r²SCAN run on TiSnSi (Cmcm) finished: volume = 19.0 A^3/atom
r²SCAN run on ScGaHfO₅ (Pm, #6) finished: E_form = -3.26 eV atom⁻¹